Computed values

With r2SCAN meta-GGA, we obtain for hcp Co(0001) (P63/mmc) a work function of 5.0 eV. In the lab, the (0001) surface of Co (P63/mmc) shows a work function of 5.2 eV (single crystal, (0001) face, angle-resolved photoemission).
With r2SCAN meta-GGA, we obtain for the (101) surface of CaSc2Hf2N5 (C2/m) a work function of 2.0 eV.
With r2SCAN meta-GGA, we obtain for the (110) surface of yttrium thorium silicide YThSi2 (Pmma) a work function of 3.4 eV.
Calculations on the (01-15) surface of WMo2C2O2 (R-3m) with r2SCAN meta-GGA yield a work function of 5.0 eV.